Simulation summary

[DD-PBE0] oxygen interstitial (O_i) in a-InGaZnO₄ quenched at a rate of 270 K/ps, at a site where it rests at charge 0 as a peroxide ion, with O bonded to Zn at 1.94 Å, Zn at 1.98 Å, and O bonded to Zn at 1.93 Å, In at 2.15 Å (remark: a learned potential made the glass; not checked against measurements, and a related check on crystals missed; a single hole may be bound too weakly; one site in one model; includes a lasting rearrangement of the glass): double acceptor level (2-/1-) below Ec = 1.43 eV, double acceptor level (2-/1-) above Ev = 1.92 eV
[DFT-r2SCAN] an O vacancy in amorphous Ga-Zn oxide (Ga:Zn = 1:2), mean over sites (remark: a learned potential made the glass; not checked against measurements; the RPA puts such levels lower in energy): transition level (0/2+) below Ec = -0.03 eV, Ec − E(+2/0), both charge states taken after any downhill hop = -0.12 eV
[DFT-r2SCAN] a-InGaZnO (In:Ga:Zn = 1:3:2) with one O atom replaced by F, at an O site originally bonded to Ga at 1.84 Å, Ga at 1.85 Å, Zn at 1.99 Å (remark: a learned potential made the glass; not checked against measurements; one site in one model; one of its charges may have a lower form; the ion has left its site, so it's more like an interstitial near a neutral vacancy; it settled at another place or with other bonds): transition level (1-/1+) below Ec = -0.70 eV
[HISS] H_i in a-In-Ga-Sn-O (In:Ga:Sn = 4:1:1), 155-atom sample no. 3 (remark: a learned potential made the glass; not checked against measurements): depth of the (+1/-1) level below the conduction band edge with each charge state at its most stable site and only the hydride counted at -1 = -1.04 eV, (+1/-1) charge transition level below the conduction band minimum, between the most stable site of each charge state = -0.40 eV
[DFT-HSE06] scandium aluminum nitride (ScAl₇N₈) (space group Cm, monoclinic), silicon-for-aluminum substitution, an ordered alloy, on the 4b site with 4 N neighbours at a mean 1.89 Å (remark: a lower state may be missing; a charge may not be stable; the host's gap may be too narrow; this method missed its lab check): donor level (0/1+) below Ec = 0.19 eV, acceptor level (1-/0) below Ec = 0.11 eV
[DD-PBE0] missing oxygen atom in amorphous In-Zn oxide with an In-to-Zn atomic ratio of 1:2, 156-atom sample no. 5 (remark: a learned potential made the glass; not checked against measurements): (+2/0) charge transition level below the conduction band minimum, between the most stable site of each charge state = -0.10 eV
[DFT-HSE06] V_O in amorphous In-Ga-Mg-O (In:Ga:Mg = 1:1:1 at. ratio), mean over 4 sites with 1 In + 2 Ga + 1 Mg around the O site (remark: a learned potential made the glass; not checked against measurements; the RPA puts such levels lower in energy; at some sites another trap is over 1 eV lower): transition level (0/2+) below Ec = 0.25 eV, Ec − E(+2/0), both charge states taken after any downhill hop = 0.04 eV, +2/0 transition level below the conduction band, with both charges kept at one site = 0.25 eV
[HISS] hydrogen interstitial (H_i) in amorphous In-Sn oxide with In:Sn = 9:1, 153-atom sample no. 2 (remark: a learned potential made the glass; not checked against measurements): depth of the (+1/-1) level below the conduction band edge with each charge state at its most stable site and only the hydride counted at -1 = -0.91 eV, (+1/-1) charge transition level below the conduction band minimum, between the most stable site of each charge state = -0.82 eV
[DFT-HSE06] hydrogen interstitial (H_i) in amorphous In-La oxide with In:La = 5:1, mean over sites (remark: a learned potential made the glass; not checked against measurements; the RPA puts such levels lower in energy): (+1/-1) transition level below the conduction band minimum (only hydride configurations counted for charge -1) = -0.98 eV
[DD-PBE0] hydrogen interstitial (H_i) in amorphous Sn-Zn oxide with Sn:Zn = 1:1, 155-atom sample no. 2 (remark: a learned potential made the glass; not checked against measurements; corrected for the glass's own relaxation): depth of the (+1/-1) level below the conduction band edge with each charge state at its most stable site and only the hydride counted at -1 = -0.58 eV
[HISS] H_i in a-In-Al-Zn-O (In:Al:Zn = 3:1:2), mean over samples (remark: a learned potential made the glass; not checked against measurements): depth of the (+1/-1) level below the conduction band edge with each charge state at its most stable site and only the hydride counted at -1 = -0.57 eV
[HISS] interstitial H in amorphous In-Ge oxide (In:Ge = 5:1), mean over sites (remark: a learned potential made the glass; not checked against measurements; some of its traps are shallow in r2SCAN, and may ionise in a larger cell): transition level (1-/1+) below Ec = -0.64 eV, Ec − E(+1/-1), both charge states taken after any downhill hop = -0.65 eV